diamond cubic Si (Fd-3m), Cu on Si's site, charge 0, spin 1/2, about Cs symmetry, nucleus: Si with 4 Si at 2.34 to 2.36 Å, 2.34 Å from the atom with the most spin, mean of 2 alike by HSE06 (remark: not the lowest state that a search found; not HSE06's ground state; may be spin-contaminated; sensitive to the k-mesh; the isotropic part lacks core polarization) -> isotropic hyperfine constant a(²⁹Si) -8.59 MHz, axial spin-dipolar term b of the ²⁹Si A-tensor (A∥ = a_iso + 2b) -4.51 MHz